Simulation summary

| formula | system | method | remark | result |
|---|---|---|---|---|
| α-cristobalite SiO2(101) with 4.9 single silanols per nm² | etch step (*O)3Si(CF3) + H2O(g) → (*O)2Si(CF3)(OH) + *OH (H2O breaking the Si-O back bond), 1.63 nm² cell | r2SCAN+rVV10 | charges from the smooth valence density | Bader charge of the reacting Si atom at the transition state 3.18 e; Bader charge of the reacting H atom at the transition state 0.65 e |
| the gas-phase ligand exchange Ir(acac)(CO)2 + BH3 → IrH(CO)2 + BH2OC(CH3)(CHC(CH3)(O)) | acac: acetylacetonate | PW6B95-D3(BJ)//ωB97X-D3(BJ) | not checked against measurements | enthalpy of reaction at 298 K -0.6 kJ/mol |